Simulation summary

r2SCAN on HSE06 geometries run on β-Ga2O3 [C2/m], Au on Ga's site, charge +1, spin 1/2, on the Ga site with 6 O at a mean 2.00 Å, about C1 symmetry, nucleus: O with 2 Ga at 1.84 to 1.93 Å and 1 Au at 2.18 Å, 2.18 Å from the atom with the most spin finished: CQ(¹⁷O) = 6.26 MHz, Voronoi spin population of the atom = 0.273 electrons
transition-state theory on rev-vdW-DF2//r2SCAN+rVV10 run on hydroxylated anatase TiO2(001), with 4.7 terminal OH per nm², reaction O-Ti(OtBu)3* + H2O → O-Ti(OH)(OtBu)2* + tBuOH (co-reactant's ligand exchange; following O-H* + Ti(OtBu)4 → O-Ti(OtBu)3* + tBuOH; the grafted Ti is bonded to one O and one OH of the surface), 1.28 nm² cell (remark: r2SCAN+rVV10 missed its lab check on barriers; the products lie above the transition state) finished: log10 of the gas-surface reaction rate in s⁻¹ per free site at a reactant gas pressure of 1 Torr and 100 °C = 3.7, log10 of the gas-surface reaction rate in s⁻¹ per free site at a reactant gas pressure of 1 Torr and 200 °C = 3.3, log10 of the gas-surface reaction rate in s⁻¹ per free site at a reactant gas pressure of 1 Torr and 300 °C = 3.0, log10 of the gas-surface reaction rate in s⁻¹ per free site at a reactant gas pressure of 1 Torr and 400 °C = 2.8, log10 of the rate constant in s⁻¹ from the adsorbed state at 100 °C = 7.4, log10 of the rate constant in s⁻¹ from the adsorbed state at 200 °C = 8.5
PBEsol on r2SCAN+rVV10 geometries run on unsupported (0001) nanosheet of 6 cation layers taken from the wurtzite polymorph of AlN (P6_3mc), 2×2 cell, with 1 × (OH⁻ added on the positive face and H⁺ added on the negative face) per 33 Å² cell (remark: not checked against measurements; unsure, as the film's gap is nearly or fully closed in r2SCAN+rVV10; it may have no barrier to the lower form; sensitive to the arrangement of H; only metastable) finished: vacuum level on the side the polarization points toward minus that on the opposite side = -3.24 eV
r2SCAN+rVV10//rev-vdW-DF2 run on atomic Cl on Si-terminated tetragonal WSi2(112) with 8.0 Cl per nm² preadsorbed, 1.24 nm² cell (remark: the same calculation in rev-vdW-DF2 missed its lab check on clean surfaces; the surface itself rearranges; the layer rearranges into a lower form than its reference; the layer has a lower arrangement that the search missed; may include a further rebuilding of the surface) finished: adsorption energy E_ads (negative = bound) = -2.92 eV
DFT-HSE06 run on ZrHfO4 [No. 7], C_O-Ti_Hf associate, polar orthorhombic phase, Hf and Zr in alternate (001) planes, charge -1, spin 1/2, on the O site with 2 Hf and 1 Zr at a mean 2.11 Å, about C1 symmetry, nucleus: O with 2 Zr at 2.03 to 2.15 Å and 1 Hf at 2.11 Å, 2.93 Å from the atom with the most spin (remark: this charge is never the stable one) finished: ¹⁷O Fermi contact term = -8.66 MHz, ¹⁷O anisotropic hfi parameter (A∥ − a)/2 = -2.73 MHz, CQ(¹⁷O) = 1.65 MHz, asymmetry parameter of the electric-field-gradient (EFG) tensor = 0.85, Voronoi spin population of the atom = 0.017 electrons, PAW-sphere s spin population of the atom = 0.001 electrons
PBE0-D3(BJ) on r2SCAN+rVV10 geometries run on amorphous SiO_x network with stoichiometry x = 1.5 (represented by Si44O66), reaction Si-O + NH3 → Si-NH2 + H-O of one molecule with one Si-O bond, at one 1.63 Å bond picked for a low product, with the attacked Si bonded to 4 O, and the leaving O to 2 Si at an angle of 153° to the bond (remark: the glass is a bond-switching model) finished: computed gamma-point energy gap of the simulation cell before exposure to the molecule = 4.65 eV, computed Eg(Γ) of the cell in the reactant complex = 4.72 eV, computed supercell bandgap at the Γ point in the transition state = 4.22 eV, computed Γ-point electronic gap of the cell in the reaction's final state = 4.69 eV
rev-vdW-DF2 run on Ru(CH3C(O)CHC(CH2)O)(acac)(CO)2 adsorbed on Al/Ru-terminated RuAl(110), acac: acetylacetonate finished: maximum C–C bond distance in the adsorbate = 1.52 Å, maximum Ru–O bond distance in the adsorbate = 2.19 Å, maximum C–O bond distance in the adsorbate = 1.42 Å, maximum Ru–C bond distance in the adsorbate = 2.00 Å
r2SCAN+rVV10 run on bare Si(100), with buckled dimers (p(2×2)), band of the Si-N stretch of N bonded to two C and Si (mixed with the N-C stretch of CH3 bonded to N; one mode per cell) at the reacting site after the step Hf(NEtMe)4 → Hf(NEtMe)3* + NEtMe*, 1.2 nm² cell (remark: the product may have lower forms) finished: harmonic frequency = 671 cm⁻¹, harmonic freq. (deuterated, H → D) = 612 cm⁻¹
DFT (LDA) run on monoclinic (P21/c) HfO2 with Y on 6.25% of cation sites and H on 3.12% of anion sites, stress-free, one quasi-random Hf30Y2O62H2 cell (remark: not checked against measurements) finished: short lattice constant of the pseudocubic cell = 5.072 Å, intermediate pseudocubic lattice constant = 5.141 Å, long-axis lattice parameter of the pseudocubic cell = 5.237 Å
LC-ωPBE-D3(BJ)/SMD//B3LYP-D4 run on the aqueous cleavage of the Si-N bond of Si(OH)3-N(SiH3)2 (a cluster model of silicon nitride) by water (helped by acetic acid), 3 further explicit waters, etchant at 1 mol/L, an alternative to the lowest path found, associative path (remark: this method missed its lab check; ωB97M-V's Si-N barriers are far below those from measured etch rates) finished: Gibbs free energy barrier at 25 °C (largest rise from the reactants or any preceding minimum) = 83.7 kJ mol⁻¹
r2SCAN+rVV10 with HSE06 band edges run on monoclinic As2Se3 [P21/c], W on As's site, on the 4e site with 3 Se neighbours at a mean 2.43 Å (remark: a lower state may be missing; spin-orbit coupling matters here, and is left out; less sure for a partly filled d or f shell; a charge may not be stable) finished: (3+/2+) thermodynamic transition level above the valence band edge = 0.08 eV, (3+/2+) thermodynamic transition level below the conduction band edge = 1.91 eV, (-/3-) thermodynamic transition level above the valence band edge = 1.96 eV, (-/3-) thermodynamic transition level below the conduction band edge = 0.04 eV
DFT-r2SCAN run on IrSi [Pnma], V on Ir's site, rich limits set by the pure elements or spontaneous vacancies, ignoring other compounds (remark: not checked against measurements) finished: solution energy of V under Ir-rich conditions, relative to bulk V = 0.62 eV, solution energy of V under Si-rich conditions, relative to bulk V = -0.85 eV
DFT (LDA) run on GaN (wurtzite), Ca content 8.33% and Ti content 8.33% of cation sites, (0001) film at 0% biaxial strain, one quasi-random Ga40Ca4Ti4N48 cell (remark: not checked against measurements) finished: thickness-mode electromechanical coupling coefficient kt² = 3.8 %
DFT-r2SCAN run on Ni at the Σ13 (431)[-111] symmetric tilt grain boundary in fcc Cu, one solute atom per 0.98 nm² (remark: this method missed its lab check) finished: segregation energy at the most stable site, relative to a substitutional site in bulk Cu (negative = favorable segregation) = 0.02 eV
RPBE-D3(0) on r2SCAN+rVV10 geometries run on one Se atom on free-standing monolayer 1H-WS2 with two S vacancies, one in each face and as close as they can be (remark: barely checked against measurements) finished: BE at the most stable site (vs. gas-phase atom, positive if bound) = 4.71 eV, energy of the most stable site referenced to the pristine-sheet adatom = -3.32 eV
HSE06 ΔSCF on r2SCAN+rVV10 geometries run on hydroxylated α-Al2O3(0001), with 15.3 bridging OH per nm², Cr atom (in C5CrO5; bonded to 5 C, and to O of the surface) of the adsorbed product of the step Cr(CO)6 → Cr(CO)5* + CO, coverage 0.73 per nm² (remark: its lab check passed, but had no case like this; its calibration, in a metal, may not carry over; the product may have lower forms; less sure for a transition metal in a compound) finished: Cr 2p3/2 core-level binding energy (CLBE, from the surface's pre-adsorption vacuum level, aligned to one measured peak) = 579.65 eV
r2SCAN on r2SCAN+rVV10 geometries run on OH-terminated m-HfO2(-111) (terminal OH: 2.3 nm⁻², bridging OH: 2.3 nm⁻²), adsorbed product of the step O-Zr(NMe2)3* + H2O → O-Zr(NMe2)2(OH)* + HNMe2 (earlier: Zr(NMe2)4 binds at O-H and loses NMe2 as HNMe2), coverage 0.76 per nm² (remark: the product may have lower forms) finished: vacuum level with the adsorbate relative to that of the adsorbate-free surface = -0.68 eV
HSE06 on r2SCAN geometries run on amorphous In-Ga-Zn-O (In:Ga:Zn = 1:1:4), O atom (bonded to 1 In and 2 Zn at 1.84 to 2.13 Å), defect-free, quenched sample 5 (remark: such values missed their lab check; a learned potential made the glass) finished: C_Q (e²qQ/h) of ¹⁷O = 5.65 MHz
r2SCAN on HSE06 geometries run on rutile GeO2 [P42/mnm], Pd on Ge's site, charge -1, spin 1/2, about C2h symmetry, nucleus: O with 2 Ge at 1.84 to 1.87 Å and 1 Pd at 1.97 Å, 1.97 Å from the atom with the most spin, mean of 2 alike (remark: in a test radical the isotropic part was over 25% off the all-electron value) finished: ¹⁷O Fermi contact term = -17.7 MHz, ¹⁷O anisotropic hfi parameter (A∥ − a)/2 = -2.07 MHz
DFT-r2SCAN run on ZrC [Fm-3m], Pt migration by the vacancy mechanism, on Zr's site, paired with a vacancy of Zr (remark: not checked against measurements) finished: Eb(solute–vacancy), with Eb > 0 for attraction = 2.41 eV
ωB97X-D3(BJ) run on pre-reaction complex of the gas-phase protolysis ZrCl2F2 + HF → ZrClF3 + HCl, singlet finished: entropy difference ΔS vs. free reactants (298 K, 1 bar) = -118.5 J/(mol K), sum of Hirshfeld charges on the atoms of the first reactant = -0.13 e
DFT-r2SCAN run on amorphous In-Ga-Zn-O (In:Ga:Zn = 2:3:1), Ga atom (bonded to 4 O; 3.36 Å from the defect) at an O vacancy with one H 2.5 Å away (charge -1; as H on metal; the missing O was bonded to 2 Ga and 1 Zn; the metals nearest to the vacant site are Ga at 1.4 Å, Zn at 1.6 Å, Ga at 2.9 Å, Ga at 3.4 Å and Zn at 3.4 Å) (remark: such values missed their lab check; a learned potential made the glass; metals trap two of the electrons, and in HSE06 such forms are almost never as stable as charge +1) finished: ⁷¹Ga quadrupole coupling C_Q (eQV_zz/h) = -17.6 MHz, EFG tensor asymmetry = 0.18
DFT-HSE06 run on GaN, In_Ga-Mn_Ga associate, charge +2, spin 1, about C1 symmetry, nucleus: Ga with 4 N at 1.92 to 2.05 Å, 3.21 Å from the atom with the most spin (remark: the isotropic part lacks core polarization) finished: ⁶⁹Ga isotropic hyperfine coupling = 25.3 MHz, b(⁶⁹Ga) (axial hf term, A∥ = a + 2b) = 1.87 MHz
PBE0-D3(BJ)/SMD//B3LYP-D4 run on the aqueous cleavage of the Si-O bond of Si(OH)-O at a corner of the cube Si8O12, whose other corners bear H (a cluster model of SiO2) by HF, 3 further explicit waters, etchant at 1 mol/L, associative path (remark: this method missed its lab check) finished: G(reactant complex) − G(separated reactants) at 25 °C = 20.0 kJ mol⁻¹, ΔG‡(TS1) vs. separated reactants (Si–F formation + H transfer, 25 °C) = 63.7 kJ mol⁻¹, Gibbs free energy of the intermediate (adduct) relative to the separated reactants at 25 °C = 59.4 kJ mol⁻¹, Gibbs free energy ΔG at 25 °C of the second transition state, involving cleavage of the Si–O bond and 2 hydrogen transfers, referenced to infinitely separated reactants = 64.3 kJ mol⁻¹, relative free energy of the product complex (PC) at 25 °C, with the sum of the isolated reactants set to zero = 8.0 kJ mol⁻¹